Task: estimate the r2SCAN result for Ge6 Ir7 Y4 (space group Im-3m, No. 229).
Answer: shear modulus of elasticity 104 GPa, modulus of elasticity 260 GPa, Poisson's ratio σ 0.25, mass density 12.1 g/cc, bulk modulus 171 GPa and universal anisotropy 0.05

Q: What does r2SCAN give for Ag1 Mg3 Y1 (space group P2_1/m, No. 11)?
A: The real relative permittivity (n² − k²) at 633 nm is -9.7 and the imaginary part of the relative permittivity at 633 nm is 18.

Task: estimate the r2SCAN+rVV10 result for Hg2 Pb1 Rb2 Te4 (space group C2/m, No. 12).
Answer: average Rb Bader charge 0.79 e, average Pb Bader charge 0.81 e, average Hg Bader charge 0.13 e and average Te Bader charge -0.66 e

Q: What does r2SCAN give for CoNi4Pd3 (space group I4/mmm)?
A: The L* is 87, the CIELAB a* is 0.00, the yellowness (b*) is 3 and the metric chroma C*_ab is 3.

Task: estimate the r2SCAN+rVV10 result for I4 K2 Yb1 (space group I4/mmm, No. 139).
Answer: formation energy -1.6 eV/atom

Q: What does r2SCAN give for Cu2 In1 Pd9 (space group P4/mmm, No. 123)?
A: The number of 4d electrons per palladium atom in filled states is 9.3, the centroid of the occupied Pd 4d PDOS (E_F = 0) is -2.62 eV, the number of 3d electrons per copper atom in filled states is 9.8, the centroid of the occupied Cu 3d PDOS (E_F = 0) is -2.09 eV, the number of 5s electrons per indium atom in filled states is 1.1 and the centroid of the occupied In 5s PDOS (E_F = 0) is -6.30 eV.

Q: What does r2SCAN+rVV10 give for Cs1 K1 P2 Yb2 (space group P4mm, No. 99)?
A: The formation energy is -1.0 eV/atom.

Task: estimate the r2SCAN+rVV10 result for RbKSc2Br8 (space group R-3).
Answer: average Rb Bader charge 0.89 e, average K Bader charge 0.86 e, average Sc Bader charge 1.87 e and average Br Bader charge -0.69 e

Q: What does r2SCAN+rVV10 shifted to the HSE06 gap give for KRhH2F8 (space group P-1)?
A: The refractive index extrapolated to infinite wavelength is 1.64, the clamped-ion dielectric permittivity ε(∞) is 2.69, the RI at 589 nm is 1.71, the long-wavelength Δn is 0.134, the double refraction for 589 nm light is 0.174 and the energy at which direct absorption first reaches 1 per micrometre is 3.08 eV.

Q: What does r2SCAN give for La2Ni3AgSb4 (space group P-4m2)?
A: The volume per atom is 21 Å³ per atom.

Q: What does r2SCAN give for IrIn8Bi2 (space group P-1)?
A: The resistivity–mean free path product along the worst axis is 29.9 ×10⁻¹⁶ Ω m².

Task: estimate the r2SCAN result for Al1 Ti3 W1 (space group C2/m, No. 12).
Answer: net spin moment 0.2 Bohr magnetons per atom